Simulation summary

At the HSE06 hybrid DFT level, orthorhombic MoW2Ni3P3 (#38) shows a density of states N(E) averaged over approximately EF ± 0.4 eV of 0.430 states/eV per atom and a ΔH_mix relative to WNiP (P-62m) and MoNiP (P-62m) of -3.885 meV atom⁻¹.

At the CAM-B3LYP level, Si at the Sn position (5-fold site) in monoclinic Sr4Sn4O11 (#6) (site fraction 1/8) shows a calculated largest spacing between adjacent energy levels near the Fermi level of 4.379 eV and a calculated occupied-unoccupied gap of 4.379 eV.

According to MEAM (force field), the (11-20) surface plane of rhombohedral MoPd3 (#166) (11.0-Å-thick slab) has a surface energy per unit area of 2.0 J m-2.

According to r2SCAN meta-GGA, the (0001) surface plane of hexagonal AcAt3 (#176) (4.9-Å-thick slab) has an ionization potential of 6.7 eV.

At the DFT (PBEsol) level, Sb at the Nb position in monoclinic LaNbO4 (site fraction 1/4) shows a volume change per atom of 0.469 %.

At the r2SCAN meta-GGA level, Al at the Si position (site 3 of 3) in tetragonal NbSi7C8 (#115) (site fraction 1/14) shows a cell parameter a of 6.277 angstrom, a c of 4.444 angstrom, a ⟨d⟩ from the doped site to its 4 NNs of 1.986 angstrom and a volume change per atom of 0.902 %.

According to DFT (PBEsol), tetragonal Mg3CdSc6Ag2 (#107) has a polycrystalline longitudinal sound velocity of 4.967 km/s, a vt (polycrystal) of 2.745 km/s and a Debye temperature from elastic constants of 329.4 K.

At the HSE06 hybrid DFT level, a neutral Ge vacancy (next to 1 Ge and 4 Ru) in La2Ru3RhGe4 (P-4m2) (30-atom cell, from the pure elements) (remark: doubtful: it includes the strain energy of another functional's geometry) shows an energy of formation of 4.8 eV.

According to HSE06 hybrid DFT, the (010) surface of ScAlO3 (P21/m) (11.3 Å film) has a calculated minimum direct band gap of 5.108 eV.

According to HSE06 hybrid DFT, the (001) surface of Ca2Pd6Sb (C2/m) (12.1 Å film) (remark: doubtful: it includes the strain energy of another functional's geometry) has a surface energy per unit area of 0.9 J m-2.

According to HISS, LaHCl2 (R3m) has a calculated largest spacing between adjacent energy levels near the Fermi level of 6.226 eV and a calculated occupied-unoccupied gap of 6.226 eV.

At the HSE06 hybrid DFT level, the (100) surface plane of tetragonal SrMnSi (#129) (5.9-Å-thick slab) (remark: doubtful: it includes the strain energy of another functional's geometry) shows a surface energy per unit area of 1.1 J m-2.

At the DFT (PBEsol) level, a neutral Zn vacancy (12-fold site) in triclinic ScCu2Zn10 (#2) (supercell of 26 atoms) shows a density of states N(E) averaged over approximately EF ± 0.4 eV of 0.387 states/eV per atom.

According to optB88-vdW, neutral antisite In on the Ru sublattice in hexagonal Y6RuIn2 (#189) (supercell of 54 atoms) has a density of states N(E) averaged over approximately EF ± 0.4 eV of 1.286 states/eV per atom.

At the r2SCAN meta-GGA level, B at the C position in trigonal SnSi4C (#156) (site fraction 1/4) shows a cell parameter a of 3.747 angstrom, a c of 9.331 angstrom, an average distance from the dopant atom to the nearest neighboring atom of 1.970 angstrom and a volume change per atom of 0.891 %.

At the DFT (PBEsol) level, a neutral Hf vacancy (site 2 of 2) in a sheet of Hf2ZrS4Se2 (supercell of 36 atoms) (remark: doubtful: the moment doesn't fit the electron count, so bands are partly filled on this k-mesh) shows a net spin magnetic moment per cell of 0.926 μB and a highest spin moment of any atom of 0.153 μB.